Q: What does r2SCAN meta-GGA give for ScCoAl4 (Cmcm)?
A: The states at the Fermi level per eV per atom of its element (Sc 3d) is 0.52, the states at the Fermi level per eV per atom of its element (Co 3d) is 0.58 and the states at the Fermi level per eV per atom of its element (Al 3p) is 0.19.